First-principles data

GaAlPAs (Pmm2), -0.5% biaxial strain in the (001) plane / DFT (LDA) / E_strain 0.418 meV/atom / half-trace of the in-plane stress tensor (compression negative) -0.639 GPa
AuLi (P63/mmc) / PET-OMat-S (machine-learned potential) / frequency of the lowest Γ-point optical mode (negative values denote imaginary frequencies) 79.79 cm⁻¹
cubic Ba2FeTeO6 (Fm-3m, #225) / DFT-PBEsol / maximum spin magnetic moment on a single atom 3.676 μB
rhombohedral InSbSeTe2 (R3m, #160) / PET-OMat-S+D3(BJ) (machine-learned potential) / frequency of the lowest Γ-point optical mode (negative values denote imaginary frequencies) 45.89 cm⁻¹